Calculated properties

Fe_N in free-standing monolayer h-BN by dielectric-dependent range-separated hybrid r2SCAN (remark: such values missed their lab check) → transition level ε(2+/+) measured from the VBM -0.04 eV, vacuum-aligned ε(+2/+1) -7.89 eV, transition level ε(+/0) measured from the VBM 3.07 eV, vacuum-aligned ε(+1/0) -4.78 eV, transition level ε(0/−) measured from the VBM 5.82 eV, vacuum-aligned ε(0/-1) -2.02 eV
CuAu-type GaInAs2, substitutional silver impurity at the gallium site (Ag_{Ga}), ordered phase of the alloy, minimum-energy defect configuration at each q by DFT-r2SCAN (remark: one charge would lose its carrier to a band; not checked against measurements) → transition level ε(−/2−) measured from the VBM 0.40 eV, pressure coefficient of ε(-1/-2) − E_V 12 meV/GPa, shift per unit pressure of the (-1/-2) trap depth measured from the conduction band edge, E_C − E_T 84 meV/GPa
HfZrO4 in P21, Pt on Hf's site, an ordered alloy by DFT-HSE06 (remark: spin-orbit coupling matters here, and is left out; less sure for a partly filled d or f shell; a charge may not be stable; the carriers may be the host's own; the host's gap may be too narrow) → transition level ε(2+/+) measured from the VBM 0.27 eV, transition level ε(2+/+) measured down from the CBM 5.46 eV
ZnTe in F-43m, Er on Zn's site by G0W0@r2SCAN + r2SCAN+rVV10 relaxation energies (remark: the carriers may be the host's own; spin-orbit coupling matters here, and is left out; not converged with the cell's size; not checked against measurements; 4f levels left out) → transition level ε(+/−) measured from the VBM 2.27 eV
beta-Si3N4 in P63/m, Hf on Si's site next to a vacancy of N, on the N site with 3 Si neighbours at a mean 1.73 Å, net spin 0 μB at charge -1 and 1 μB at charge -2, in a metastable form at charge -2 by DFT-r2SCAN (remark: this method missed its lab check) → transition level ε(−/2−) measured from the VBM 4.35 eV, transition level ε(−/2−) measured down from the CBM 0.64 eV
tantalum(V) nitride in Cmcm, substitutional lead impurity at the tantalum site (Pb_{Ta}), 8f site, 6-fold N coordination, ⟨d⟩ = 2.09 Å by G0W0@r2SCAN + r2SCAN relaxation energies (remark: spin-orbit coupling matters here, and is left out; a charge may not be stable; not converged with the cell's size; not checked against measurements) → transition level ε(−/3−) measured from the VBM 2.00 eV
tetragonal BaTiO3 in P4mm, Ca on Ti's site by DD-RSH-CAM (remark: the perfect host is probably unstable at 0 K; a charge may not be stable) → transition level ε(−/2−) measured from the VBM 1.07 eV, transition level ε(−/2−) measured down from the CBM 3.24 eV
hexagonal cadmium sulfide, substitutional bismuth impurity at the cadmium site (Bi_{Cd}) by DD-RSH-CAM (remark: spin-orbit coupling matters here, and is left out) → transition level ε(+/0) measured from the VBM 2.69 eV, transition level ε(+/0) measured down from the CBM 0.12 eV
C-type Y2O3, Mn-for-Y substitution, at the Y site with 6 O neighbors (average distance 2.28 Å), spin moment 4 μB in the +2 charge state and 3 μB in the +1 charge state by HISS (remark: the same atoms are lower as another defect; the host itself traps this carrier about as well; this method missed its lab check) → transition level ε(2+/+) measured from the VBM 0.60 eV, transition level ε(2+/+) measured down from the CBM 5.82 eV
monoclinic ZrO2 in P21/c, vanadium (V, which isn't a vacancy) on Zr's site, net spin 2 μB at charge -1 and 3 μB at charge -2 by HISS (remark: this method missed its lab check) → transition level ε(−/2−) measured from the VBM 4.93 eV, transition level ε(−/2−) measured down from the CBM 1.20 eV
luzonite AlGa3As4, substitutional lithium impurity at the aluminum site (Li_{Al}), chemically ordered alloy by DFT-HSE06 (remark: not converged with the cell's size) → transition level ε(−/2−) measured from the VBM 0.27 eV, transition level ε(−/2−) measured down from the CBM 1.41 eV
self-trapped holes (a peroxide at charge +2) in amorphous In-Ga-Zn oxide (In:Ga:Zn = 2:3:1), mean over sites at the top of the valence band by HSE06 (relaxed in HSE06) (remark: a learned potential made the glass; not checked against measurements, and a related check on crystals missed) → transition level ε(2+/0) measured from the VBM 1.02 eV, transition level ε(2+/+) measured from the VBM 1.41 eV